When FMgO2Sb in P21/m (uniaxially strained by +2% along [001]) is calculated with BEEF-vdW, the calculated minimum direct band gap is 3.691 eV.
We ran HSE on LuO8Si2Ta in I-4 and found that its calculated minimum direct band gap is 5.187 eV.